Simulation summary

[PBEsol] HfZr2MoN4 (P-6m2): formation energy per atom = -1.43 eV/atom
[r²SCAN] Fe3Al (Fm-3m), +3.6% biaxial strain in the (111) plane: cell length a = 5.893 angstrom, ρ_calc = 6.326 g/cc, ⟨dNN⟩ = 2.454 angstrom, d_min(Fe–first shell) = 2.448 angstrom, longest Fe–neighbour distance in the first coordination sphere = 2.585 angstrom, strain perpendicular to the (111) plane = -1.889 %; vs experimental value: unstrained Fe3Al (BiF3 type (D03), Fm-3m): a = 5.792 Å; unstrained Fe3Al (DO3, Fm-3m): density 6720 kg/m³ (nominal Fe3Al, alloy listed with about 2.5 wt% Cr and 1 wt% Nb)
[HSE06] SnGe3S2Se2 (No. 160), -0.5% biaxial strain in the (0001) plane (remark: doubtful: it relaxed to a cell whose proportions differ from the given one's by over 8%): atomic volume = 23.4 Å3/atom
[HSE06] BeZn2S3 (Imm2): calculated energy band gap = 4.10 eV
[r2SCAN-L] L10 ZnPt (P4/mmm): calculated energy band gap = 0.00 eV
[LDA] HfNbC2 (No. 166), +3% biaxial strain in the (11-20) plane, other dimensions held (remark: doubtful: the average over energy may be far from the value at the Fermi level itself, and can even change the other way): density of states N(E) averaged over approximately EF ± 0.2 eV = 0.335 states/eV per atom
[LDA] CuGe2Sb2As (No. 8): density of states N(E) averaged over approximately EF ± 0.4 eV = 0.150 states/eV per atom
[r²SCAN] CsSnH (No. 11): calculated direct gap Eg,dir = 0.953 eV